Computed values

Within GGA-PBEsol, Ga1 O3 Sc1 in R3c is found to have an average ε∞ of 4.691, a long-wavelength refractive index n∞ averaged over polarisation directions of 2.166 and a birefringence Δn (ne − no) of -0.052.
rock-salt SnSe in Fm-3m was studied in GGA-PBEsol, where its a equals 5.942 Å. Measurements on SnSe (Fm-3m) find a = 6.02 Å (cF8).
The point defect Mn_{Co} in Co3 Fe5 in Im-3m (1/12 substitution) was studied in GGA-PBEsol, where its electron spin polarization in an energy window around EF equals -13.16 %, its total magnetic moment per cell equals 72.38 μB and its maximum local spin moment equals 2.696 μB.
Within PBE0@PBE, the point defect N_{O} in Bi2 O6 Sr1 in P-31m (1/18 substitution) is found to have a theoretical max. energy gap near EF of 2.943 eV, a theoretical energy separation between the highest filled and lowest empty states of 2.943 eV, a total magnetic moment per cell of 1 μB and a maximum local spin moment of 0.330 μB. As measured, undoped Bi2 O6 Sr1 (P-31m) has an optical gap of 1.93 eV (diffuse reflectance).
A 2D sheet of Hf2 S5 Se1 Zr1 was studied in HSE03, where its electron affinity equals 5.02 eV.
Within r²SCAN, a sheet of GeBiSbTe4 in R3m (1 layer) (remark: doubtful: it includes the strain energy of another functional's geometry) is found to have a ΔEf of -0.12 eV atom⁻¹.
Within GGA-PBEsol, a (010)-oriented surface of Ge1 Si1 Ti1 in Fdd2 (4.3 Å slab) is found to have an electronic density of states near the Fermi level (within about 0.2 eV) of 0.771 states/eV per atom.
Hf3SeS5 in P31m was studied in PBE+D3(BJ), where its a equals 6.274 Å, its unit cell dimension c equals 5.824 Å, its calculated density equals 6.481 g/cm3, its average nearest-neighbor distance equals 2.551 Å and its mean interlayer distance equals 5.824 Å.
The point defect V_{O}^0 (site 3 of 4) in ordered Ge0.25Si0.75O2 in C2 (periodic cell with 24 atoms) was studied in PBE0@PBE, where its theoretical max. energy gap near EF equals 6.889 eV and its theoretical energy separation between the highest filled and lowest empty states equals 6.889 eV.
Within HSE, a 2D sheet of Mo1 S1 Se1 (remark: doubtful) is found to have an electron affinity of 4.17 eV.
Within r²SCAN, a (010)-oriented surface of ordered Ta0.5Nb0.5 in Cmmm (9.3 Å slab) is found to have an electronic density of states near the Fermi level (within about 0.2 eV) of 1.268 states/eV per atom.
Within r²SCAN, a neutral Al-on-Sc antisite in C15 ScAl2 in Fd-3m (24-atom cell, Sc-rich) is found to have a formation energy of 2.74 eV.
The (11-20) surface of In3Ga2P2As3 in R3m (8.3 Å film) was studied in r²SCAN, where its electron affinity equals 3.81 eV.
Within HSE, Cd1 Hg1 Se1 Te1 in R3m is found to have a theoretical band gap Eg of 0.30 eV.
Within GGA-PBE, Ga1 In11 La2 Li2 in Fmm2 is found to have an electronic density of states near the Fermi level (within about 0.4 eV) of 0.443 states/eV per atom.
Within PET-OMat-S (machine-learned potential), As2 Ba1 Co1 Cu1 in I-4m2 is found to have a Voigt–Reuss–Hill shear modulus of 27.63 GPa, an aggregate Young's modulus Y (VRH) of 71.58 GPa, a C11 of 114.7 GPa, a C12 of 25.02 GPa, a C13 of 47.19 GPa and a C33 of 65.37 GPa.
Within PBE+D3(BJ), the point defect Si_{Al} (site 8 of 8) in ordered AlSe0.875S0.125 in Cm (1/16 substitution) (remark: doubtful: the moment doesn't fit the electron count, so bands are partly filled on this k-mesh) is found to have a total magnetic moment per cell of 0.819 μB and a maximum local spin moment of 0.047 μB.
A 2D sheet of As1 Br1 Sb4 Te4 in Cm (number of layers: 1) was studied in PBE+D3(BJ), where its ΔEf equals -0.05 eV atom⁻¹.
Within r²SCAN, Al2SeS in Pmn21 (remark: doubtful: it includes the strain energy of another functional's geometry) is found to have a ΔEf of -0.87 eV atom⁻¹.
Within HSEsol, ordered Si0.875Ge0.125 in P-43m is found to have a theoretical band gap Eg of 0.89 eV.
HZn2PO5 in P-1 was studied in HSE, where its theoretical band gap Eg equals 5.37 eV.
Within GGA-PBE, Cd2 Ga2 Ge1 O8 Zn1 in Cm (remark: doubtful) is found to have a hole effective mass (harmonic mean over directions) of 2.829 m0.
As1 Ga3 N1 P1 in P3m1 was studied in AM05, where its electronic density of states near the Fermi level (within about 0.4 eV) equals 0.080 states/eV per atom.
Within GGA-PBE, a (001)-oriented slab of In (indium) (thickness of about 12 Å, with substitution of the outermost In by Fe) (remark: doubtful) is found to have an electronic density of states near the Fermi level (within about 0.2 eV) of 0.849 states/eV per atom.